Simulation summary

PBEsol ΔSCF on r2SCAN+rVV10 geometries gives a surface W atom (bonded to 2 O and 10 W, and to O of the adsorbate; 1.1 Å below the adsorbate-free surface's top heavy atom) beside the adsorbed product of the step H2O → OH* + H* (H2O dissociates at a bond to H) on W(110)-(2×1)-O (θ = 1/2, 3-fold hollow sites) (0.88 nm⁻² coverage) (remark: its lab check passed, but had no case like this; the product may have lower forms) a W 4f7/2 binding energy (referenced to the Fermi level, calibrated to one measured line) of 31.90 eV and a XPS chemical shift of W 4f7/2 from the substrate component of 0.51 eV.